CuAsO2, sheet by TM → conduction band minimum below the vacuum level 2.48 eV
BaMgBiH (P3m1, trigonal), (11-20) face, t_film = 12.0 Å by r²SCAN → conduction band minimum below the vacuum level 2.69 eV
Li2TlMnBr6 (P-1), (100) surface, 5.2 Å film by HSE06 (remark: doubtful: the cells may differ in a second way, such as a distortion that only some of them made, so their differences needn't come from the stated change) → conduction band minimum below the vacuum level 5.82 eV
copper germanium sulfide (Cmc2_1, orthorhombic), (010) face, t_film = 9.6 Å by r²SCAN → conduction band minimum below the vacuum level 4.24 eV
InCuGa2O4 (P-6m2), (11-20) surface, 6.0 Å film by PBEsol (remark: doubtful: the cells may differ in a second way, such as a distortion that only some of them made, so their differences needn't come from the stated change) → conduction band minimum below the vacuum level 4.67 eV
Ca3Sc2HfAs6 (C2/m, monoclinic), (010) face, t_film = 11.8 Å by HISS (remark: doubtful: this k-mesh is coarse for a metal) → conduction band minimum below the vacuum level 3.29 eV
Tl4InBr5 (I4/m, tetragonal), (100) face, t_film = 5.2 Å by LDA → conduction band minimum below the vacuum level 3.18 eV
InScO3 (R3m, rhombohedral), (11-20) face, t_film = 6.8 Å by PBEsol → conduction band minimum below the vacuum level 3.82 eV
AcTlSe2 (R-3m), (11-20) surface, 13.5 Å film by HSE06 → conduction band minimum below the vacuum level 2.22 eV
Ca4BiTe2Br (I4/mmm), (100) surface, 9.4 Å film by HISS+SOC → conduction band minimum below the vacuum level 2.22 eV
MgSnAt4 (C2/m, monoclinic), atomically thin sheet, layer count 2 by HSE06+D3 → conduction band minimum below the vacuum level 3.34 eV
Ca2Ni3O8 (C2/m, monoclinic), (110) face, t_film = 15.0 Å by HSE06 → conduction band minimum below the vacuum level 4.39 eV